Computed values

compound; theory; remark; reaction energy with each species adsorbed separately [eV]
dissociation of adsorbed BH into adsorbed B and H on Ru(10-15); optB88-vdW//rev-vdW-DF2; not checked against measurements; -0.25